First-principles data

When V3Mo3Pd2 (R32) is calculated with r2SCAN-L (remark: doubtful: it includes the strain energy of another functional's geometry), the formation energy per atom is 0.00 eV per atom. When trigonal Zr3Al3Si2C4 (P-3m1, #164) is calculated with r2SCAN+SOC, the atomic volume is 13.7 Å³/atom.